First-principles data

L12 Al$_{3}$Sc Σ5 (310)[001] symmetric tilt boundary with Si replacing Sc, boundary loaded with 0.95 solute atoms per nm² by DFT (PBEsol) (remark: not checked against measurements) => segregation energy from the same sort of site in bulk Al$_{3}$Sc (negative if bound) at the most stable site -1.33 eV